Simulation summary

According to DFT (r2SCAN), CaH2P2O7 (C2/c) has an upper limit of the phonon spectrum of 2923 cm-1, a highest Γ-point LO phonon wavenumber of 2923 cm-1, an average phonon wavenumber of 688 cm-1, a Debye temp. (from avg. phonon frequency) of 1321 K, a largest phonon band gap of 1413 cm-1 and a zero-point energy of 128.0 meV per atom.
According to DFT (r2SCAN), CaBiO₃ (R3) has an upper limit of the phonon spectrum of 597 cm-1, a highest Γ-point LO phonon wavenumber of 594 cm-1, an average phonon wavenumber of 286 cm-1, a Debye temp. (from avg. phonon frequency) of 549 K, a largest phonon band gap of 41 cm-1 and a zero-point energy of 53.2 meV per atom.
At the DFT (r2SCAN) level, dichromium trisulfide (P-31c) (remark: may be too low, without LO-TO splitting) shows an upper limit of the phonon spectrum of 393 cm-1.
At the DFT (r2SCAN) level, sulvanite Cu3VS4 (P-43m) shows an upper limit of the phonon spectrum of 461 cm-1, a highest Γ-point LO phonon wavenumber of 459 cm-1, an average phonon wavenumber of 236 cm-1, a Debye temp. (from avg. phonon frequency) of 453 K, a largest phonon band gap of 83 cm-1 and a zero-point energy of 43.9 meV per atom.
According to DFT (r2SCAN), CuMnHfSe₄ (Imma) (remark: may be too low, without LO-TO splitting) has an upper limit of the phonon spectrum of 235 cm-1.
According to r2SCAN+rVV10, Rb₄CdBr₆ (R-3c) has an upper limit of the phonon spectrum of 151 cm-1, a highest Γ-point LO phonon wavenumber of 151 cm-1, an average phonon wavenumber of 82 cm-1, a Debye temp. (from avg. phonon frequency) of 157 K, a largest phonon band gap of 0 cm-1 and a zero-point energy of 15.2 meV per atom.
According to DFT (r2SCAN), SrAgF₄ (I4/mcm) has an upper limit of the phonon spectrum of 480 cm-1, a highest Γ-point LO phonon wavenumber of 471 cm-1, an average phonon wavenumber of 219 cm-1, a Debye temp. (from avg. phonon frequency) of 420 K, a largest phonon band gap of 17 cm-1 and a zero-point energy of 40.8 meV per atom.
At the DFT (r2SCAN) level, Ca₉In₃O₂ (C2/m) shows an upper limit of the phonon spectrum of 389 cm-1, an average phonon wavenumber of 162 cm-1, a Debye temp. (from avg. phonon frequency) of 311 K, a largest phonon band gap of 43 cm-1, a zero-point energy of 30.2 meV per atom and an isochoric specific heat capacity (298 K) of 0.445 J/g·K.
At the r2SCAN+rVV10 level, Ba₆PdSe₅ (C2/m) shows an upper limit of the phonon spectrum of 168 cm-1, a highest Γ-point LO phonon wavenumber of 168 cm-1, an average phonon wavenumber of 93 cm-1, a Debye temp. (from avg. phonon frequency) of 178 K, a largest phonon band gap of 0 cm-1 and a zero-point energy of 17.3 meV per atom.
According to DFT (r2SCAN), NZP-type KZP has an upper limit of the phonon spectrum of 1227 cm-1, a highest Γ-point LO phonon wavenumber of 1227 cm-1, an average phonon wavenumber of 471 cm-1, a Debye temp. (from avg. phonon frequency) of 904 K, a largest phonon band gap of 352 cm-1 and a zero-point energy of 87.6 meV per atom.
At the r2SCAN+rVV10 level, Li(NH3)B3H8 (Cc) shows an upper limit of the phonon spectrum of 3555 cm-1, a highest Γ-point LO phonon wavenumber of 3555 cm-1, an average phonon wavenumber of 1162 cm-1, a Debye temp. (from avg. phonon frequency) of 2228 K, a largest phonon band gap of 867 cm-1 and a zero-point energy of 216.0 meV per atom.
At the DFT (r2SCAN) level, ZrFeRhAl (F-43m) (remark: may be too low, without LO-TO splitting) shows an upper limit of the phonon spectrum of 355 cm-1.
According to r2SCAN+rVV10, Ag2Bi2Al2S3Cl8 (P-62c) has an upper limit of the phonon spectrum of 564 cm-1, an average phonon wavenumber of 181 cm-1, a Debye temp. (from avg. phonon frequency) of 348 K, a largest phonon band gap of 107 cm-1, a zero-point energy of 33.7 meV per atom and an isochoric specific heat capacity (298 K) of 0.362 J/g·K.
At the DFT (r2SCAN) level, SrAuO₂ (C2/m) shows an upper limit of the phonon spectrum of 642 cm-1, a highest Γ-point LO phonon wavenumber of 642 cm-1, an average phonon wavenumber of 262 cm-1, a Debye temp. (from avg. phonon frequency) of 502 K, a largest phonon band gap of 22 cm-1 and a zero-point energy of 48.7 meV per atom.
According to r2SCAN+U, MnPtO₄ (I4₁md) (remark: has imaginary modes; may be too low, without LO-TO splitting) has an upper limit of the phonon spectrum of 812 cm-1.
At the r2SCAN+rVV10 level, GaAlS₃ (Cmc2₁) shows an upper limit of the phonon spectrum of 468 cm-1, a highest Γ-point LO phonon wavenumber of 468 cm-1, an average phonon wavenumber of 254 cm-1, a Debye temp. (from avg. phonon frequency) of 488 K, a largest phonon band gap of 0 cm-1 and a zero-point energy of 47.3 meV per atom.